[DFT (r2SCAN)] Ti2Pd2Zn3 in C2/m: CIELAB lightness L* = 78, colour parameter a* = 0.00, CIELAB b* = 11, chroma in the CIE L*a*b* colour space = 11
[DFT (r2SCAN)] Cs2SrCeO4 in P2/m: calculated smallest valence-to-conduction band separation at the same k-point = 2.42 eV
[DFT (r2SCAN)] Rh2Cd5 in Pbam: mean Bader atomic volume of rhodium = 19.1 Å3, mean Bader atomic volume of cadmium = 18.8 Å3
[r2SCAN+rVV10] TbBr3 in P6_3/mmc: distance between the nearest terbium and bromine atoms = 2.82 Å